Simulation summary

| Formula | Space group | Case | Theory | Remark | Result | experiment |
|---|---|---|---|---|---|---|
| orthorhombic Ni₆Pt₅Mn (010) | Cmmm | film thickness 16.8 Å | PET-OMat-S (machine-learned potential) | - | E_surf 2.02 J m⁻² | - |
| hexagonal Al₃Ir (0001) | P6₃/mmc | film thickness 15.5 Å | r2SCAN | - | WF 3.74 eV | - |
| monoclinic ZnInScSe₃ | P2₁/m | - | HSE06 | - | theoretical band gap 1.54 eV | - |
| Nb2MoSi2 | P4/mbm | Cr substituting for Mo, 1 in 6 | vdW-DF | - | DOS near EF (about ±0.4 eV) 0.652 states/eV per atom; spin polarization ratio near the Fermi energy 1.69 %; highest spin moment of any atom 2.206 μB | - |
| Ba2AuCu | Amm2 | - | BLYP | doubtful: it includes the strain energy of another functional's geometry | ΔHf -0.54 eV/atom | - |
| monoclinic Bi₂Ba₅O₂ (010) | C2/m | film thickness 8.3 Å | r2SCAN | - | electron affinity 2.20 eV | - |
| zinc-blende MgSe | - | - | MGGAC | - | theoretical largest energy gap near the Fermi level 4.250 eV; theoretical energy of the lowest unoccupied state relative to the highest occupied state 4.250 eV | band gap = 4.05 eV (zinc blende, 300 K) |
| trigonal RhPCl₂ | P3m1 | - | vdW-DF2 | - | conduction-band effective mass 0.67 mₑ | - |